DFT results

1. ilmenite-type NaNbO3 [R-3], +2% biaxial strain in the (0001) plane: vdW-DF2 strain energy 8.087 meV/atom, average in-plane stress (σxx + σyy)/2 (tensile > 0) 4.849 GPa
2. Cs2AlF5 [P4/mmm]: DFT-HSE06 unit cell dimension a 6.642 Å, unit-cell edge length c 3.860 Å, D_calc 3.781 g/cm3, average distance from each atom to its closest neighbor 2.132 Å
3. La2Ni3Sn [P-6m2], on the lattice of La2Ni3Ge: DFT-r2SCAN near-Fermi-level density of states (DOS, window half-width ≈ 0.2 eV) 0.729 states/eV per atom, direction-averaged ωp 3.365 eV, intraband plasma energy for polarisation parallel to the basal plane 3.669 eV, c-axis unscreened plasma energy 2.652 eV, direction-averaged ρλ 17.28 10⁻¹⁶ Ω m², in-plane ρ0 × λ (⊥ c) 14.37 10⁻¹⁶ Ω m²
4. Pd2Fe7 [P-31m], on the lattice of Co2Fe7: DFT-r2SCAN magnetic moment per atom 2.1 μB/atom
5. Cs2Rb2NaLi3S4 [Fmm2]: HSEsol calculated minimum direct energy gap 3.615 eV
6. AuRb4HCl2 [P2/m]: DFT-PBEsol (remark: doubtful) direction-averaged hole mass mh (harmonic mean) 3.230 m₀
7. Al2GeS [I-42d], -1.5% biaxial strain in (110), no Poisson relaxation: PBE0+SOC calculated band-gap energy 2.3 eV
8. VSc3O4Br4 [Fmm2], under 3 GPa: r²SCAN+D3(BJ)-ATM magnetic moment per atom 0.2 μB/atom